DFT results

With r²SCAN+rVV10, we obtain for monoclinic MnCuCaTe3 (space group P21/m) a magnetization M of 0.69 μ_B/atom. With r²SCAN+rVV10, we obtain for orthorhombic VFeTe4 (space group Pmn21) a magnetization M of 0.14 μ_B/atom. Calculations on orthorhombic Fe2MnCl6 (space group Ibam) with r²SCAN+U+rVV10 yield a magnetization M of 0.00 μ_B/atom. Calculations on trigonal SnMn2Cl6 (space group P-31m) with r²SCAN+U+rVV10 yield a magnetization M of 0.00 μ_B/atom. With DFT (r2SCAN), we obtain for orthorhombic InY14La (space group Amm2) a magnetization M of 0.06 μ_B/atom. Calculations on tetragonal Ru2EuSi2 (space group I4/mmm) with DFT (r2SCAN) yield a magnetization M of 1.40 μ_B/atom. With DFT (r2SCAN), we obtain for cubic Co6Nb3Si2 (space group Im-3m) a magnetization M of 0.25 μ_B/atom. With r²SCAN+U+rVV10, we obtain for triclinic MnPbTl2Cl6 (space group P-1) a magnetization M of 0.00 μ_B/atom. With DFT (r2SCAN), we obtain for tetragonal Fe3MnZr4 (space group P4/mmm) a magnetization M of 0.62 μ_B/atom. With DFT (r2SCAN), we obtain for orthorhombic Co2Sr3Ge7 (space group Cmmm) a magnetization M of 0.00 μ_B/atom. With r²SCAN+rVV10, we obtain for monoclinic Pu2OBr3 (space group C2/m) a magnetization M of 0.00 μ_B/atom. With r²SCAN+U, we obtain for spinel cadmium manganite a magnetization M of 0.00 μ_B/atom. With r²SCAN+U, we obtain for monoclinic Mo2ScO6 (space group P21) a magnetization M of 0.00 μ_B/atom. With DFT (r2SCAN), we obtain for tetragonal HgCu2SrBa2O6 (space group P4/mmm) a magnetization M of 0.00 μ_B/atom. With DFT (r2SCAN), we obtain for TiNbFeCo (space group F-43m) a magnetization M of 0.48 μ_B/atom. With r²SCAN+U, we obtain for triclinic Fe14Sr14O39 (space group P1) a magnetization M of 0.00 μ_B/atom. With DFT (r2SCAN), we obtain for tetragonal Mn12P5 (space group I4/m) a magnetization M of 0.27 μ_B/atom. Calculations on Mn2TeS6 (space group C2/m) with r²SCAN+rVV10 yield a magnetization M of 0.00 μ_B/atom. Calculations on hexagonal Nb3PdS6 (space group P6322) with DFT (r2SCAN) yield a magnetization M of 0.00 μ_B/atom. With DFT (r2SCAN), we obtain for monoclinic Cu3AgK2F12 (space group Cm) a magnetization M of 0.00 μ_B/atom. Calculations on rhombohedral InSc2Se (space group R3m) with DFT (r2SCAN) yield a magnetization M of 0.03 μ_B/atom. With DFT (r2SCAN), we obtain for Rb5F6 (space group C2/m) a magnetization M of 0.09 μ_B/atom. With DFT (r2SCAN), we obtain for hexagonal AlNiY3S7 (space group P63) a magnetization M of 0.00 μ_B/atom. Calculations on CaYGa (space group Cmcm) with DFT (r2SCAN) yield a magnetization M of 0.07 μ_B/atom.